At the PET-OMat-S (machine-learned potential) level, Mg5NiRh5P (C2/m, #12) (intermediate pair) shows a pairwise interaction energy ΔE_int (positive = repulsive) of 0.011 eV.
According to r2SCAN+D4, Li2H2Zn2C2SeO7 (Pm, #6) (intermediate pair) has a pairwise interaction energy ΔE_int (positive = repulsive) of 0.290 eV.